First-principles data

compound, symmetry, case, functional, remark, result
Pd5Al2, C2/c, "(001) surface, 10.7 Å film", r2SCAN+SOC, doubtful: it includes the strain energy of another functional's geometry, surface energy γ 1.69 J m-2
GaAl4N2As3, R3m, "(11-20) facet, 3.7 Å thick layer", DFT-r2SCAN, "doubtful: the cells may differ in a second way, such as a distortion that only some of them made, so their differences needn't come from the stated change", computed smallest valence-to-conduction band gap at the same k-point 2.190 eV
SnGe4, Cm, "neutral Ge vacancy (site 6 of 8), 30-atom cell", DFT-r2SCAN, -, mean outward displacement of first-shell atoms from the defect site -0.439 Å; maximum displacement of a host atom from its unrelaxed position 1.393 Å
YHOSe, P2_1/m, "(010) facet, 13.8 Å thick layer", DFT-HSE06, -, surface energy γ 0.64 J m-2